Zr3AuS (Cmcm) | r2SCAN | color coordinate L* 78 | CIE 1976 a* coordinate 1 | CIELAB b* 4 | CIELAB chroma C* 4
LaYZn2Ge2 (P63/mmc) | r2SCAN | magnitude of the Ge quadrupole coupling constant 16.9 MHz | highest Ge NQR frequency 2.82 MHz
Ti2NiZn3 (P6/mmm) | r2SCAN | E_f -0.24 eV/atom
Cr2ScB6 (P6/mmm) | r2SCAN | R(450 nm) 48 % | R(550 nm) 51 % | R(633 nm) 50 % | R(650 nm) 51 %